First-principles data

Compound  Symmetry  Theory  Volume [Å^3/atom]
MnBeSe2  P-4m2  GGA-PBEsol  20.5
VPd<sub>2</sub>Au<sub>2</sub>  I4/mmm, tetragonal  r²SCAN  15.6